r2SCAN meta-GGA run on Ni5Ga3Si2 (Cmcm, orthorhombic) finished: maximum ρλ over the transport axes = 21.8 ×10⁻¹⁶ Ω m²
r2SCAN meta-GGA run on Y5Ru2 (C2/c) finished: average Bader charge of Y = 1.20 e, average Bader charge of Ru = -2.99 e